When calcium cerium ruthenium oxide (CaCeRu$_{2}$O$_{6}$) (R32) (at 2 GPa) is calculated with SCAN, the magnetic moment is 0.20 μB/atom. When CsNaCoO2 (Cccm) is calculated with PBE+U, the magnetic moment is 0.00 μB/atom. As measured, Mn1.5FeTi0.5O4 (alloy, Fd-3m) has a saturation moment per atom of 0.243 μB. We ran PBE+U on manganese iron titanium oxide (Mn$_{3}$Fe$_{2}$TiO$_{8}$) (C2/m) and found that its magnetic moment is 0.21 μB/atom. We ran PBEsol on sodium manganese oxide (NaMnO$_{2}$) (P2/c) (-0.8% biaxial strain in the (010) plane) and found that its magnetic moment is 0.00 μB/atom. We ran r2SCAN on Ta7Fe6 (R-3m) and found that its magnetic moment is 0.73 μB/atom. When Ba4V3O10 (Fmm2) is calculated with PBE+U, the magnetic moment is 0.18 μB/atom. When Mn3GaN (Pm-3m) is calculated with HSE06, the magnetic moment is 1.84 μB/atom. When NiClI (R3m) (at 2 GPa) is calculated with LDA, the magnetic moment is 0.54 μB/atom. When the V-Cr-Pt-Ni compound V$_{3}$CrPt$_{2}$Ni$_{10}$ (Pmm2) is calculated with PBE, the magnetic moment is 0.10 μB/atom. When the Co-Pt-Pd-Ni compound Co$_{2}$PtPdNi$_{4}$ (Pmmm) is calculated with PBE, the magnetic moment is 0.89 μB/atom. When rubidium vanadium iron oxide (RbVFeO$_{6}$) (Imma) is calculated with HSEsol, the magnetic moment is 0.25 μB/atom. Measurements on unstrained Fe3C (cementite, Pnma) find a saturation moment per atom of 1.2 μB (291 K, average per Fe atom at 18 C). We ran PBEsol on Fe3C (Pnma) (-2.4% biaxial strain in the (001) plane) and found that its magnetic moment is 1.19 μB/atom. When sodium lithium nickel oxide (NaLiNi$_{2}$O$_{4}$) (C2/m) (-1% biaxial strain in the (001) plane) is calculated with PBE, the magnetic moment is 0.25 μB/atom. When H$_{12}$CuSnN$_{2}$O$_{6}$ (P-1) (+1.5% biaxial strain in the (100) plane) is calculated with MS2, the magnetic moment is 0.05 μB/atom. When zirconium iron hydride (ZrFeH$_{2}$) (Cmmm) (on the lattice of TiFeH2) is calculated with PBE, the magnetic moment is 0.00 μB/atom. When neodymium zinc germanide (NdZn$_{2}$Ge$_{2}$) (I4/mmm) (at 0.5 GPa) is calculated with PBE, the magnetic moment is 0.71 μB/atom. When monoclinic NiWO$_{4}$ (spins alternating (001) planes) is calculated with r2SCAN, the magnetic moment is 0.00 μB/atom. When gadolinium ruthenium manganese oxide (Gd$_{2}$RuMnO$_{6}$) (Fm-3m) is calculated with TPSS, the magnetic moment is 1.77 μB/atom. When CoCu2 (I4/mmm) is calculated with vdW-DF-cx, the magnetic moment is 0.52 μB/atom. We ran LDA on vanadium molybdenum oxide (VMoO$_{5}$) (P4/n) (+2.4% biaxial strain in the (001) plane) and found that its magnetic moment is 0.00 μB/atom. When the Co-Au-Sn compound Co$_{3}$Au$_{3}$Sn$_{2}$ (R3m) is calculated with optB88-vdW, the magnetic moment is 0.45 μB/atom. We ran PBE on FeCoW2O8 (P2) and found that its magnetic moment is 0.58 μB/atom. When the Mn-Fe-Ni compound Mn$_{2}$FeNi (P4/mmm) (-2.25% biaxial strain in the (100) plane, other dimensions held) is calculated with PBEsol, the magnetic moment is 1.77 μB/atom. When unstrained Ni (fcc, Fm-3m) is measured, the saturation moment per atom is 0.604 μB. We ran LDA on hcp Ni (P6$_{3}$/mmc) (-1.6% uniaxial strain along [1-100]) and found that its magnetic moment is 0.64 μB/atom. When orthorhombic YMn3Fe4O12 (Immm) is calculated with r2SCAN, the magnetic moment is 0.20 μB/atom. When the Mn-Co-Sn compound Mn$_{3}$Co$_{3}$Sn$_{2}$ (Amm2) (-3% biaxial strain in the (001) plane, other dimensions held) is calculated with LDA, the magnetic moment is 0.99 μB/atom. We ran rev-vdW-DF2 on manganese oxide (MnO$_{2}$) (Pnnm) and found that its magnetic moment is 0.00 μB/atom. We ran RPBE on barium gold iron arsenide (BaAuFeAs$_{2}$) (F222) and found that its magnetic moment is 0.00 μB/atom. We ran rev-vdW-DF2 on HfVS$_{3}$Se (P3m1) and found that its magnetic moment is 0.18 μB/atom. We ran PBEsol on MnFeCo2Ni4 (Pmm2) (+1.5% shear strain between [010] and [001]) and found that its magnetic moment is 1.37 μB/atom. We ran LDA on vanadium platinum silicide (VPtSi) (F-43m) (on the lattice of VNiSi) and found that its magnetic moment is 0.07 μB/atom. When Fe2Ni (Fm-3m) is calculated with r2SCAN, the magnetic moment is 2.28 μB/atom.